{"formula": "SrTiO₃ crystallized in a perovskite lattice", "case": "(001) film at +1% biaxial strain, space group Ima2", "xc": "DFT-PBEsol", "remark": "not checked against measurements", "lowest zone-center optical phonon (20-atom cell, no LO-TO splitting) [cm-1]": 32, "highest zone-center optical phonon (20-atom cell, no LO-TO splitting) [cm-1]": 814}
{"formula": "RP Sr₂TiO₄", "case": "epitaxial (001) film, -1% in-plane biaxial strain, I4/mmm symmetry", "xc": "DFT-PBEsol", "remark": "not checked against measurements", "lowest zone-center optical phonon (28-atom cell, no LO-TO splitting) [cm-1]": 72, "highest zone-center optical phonon (28-atom cell, no LO-TO splitting) [cm-1]": 846}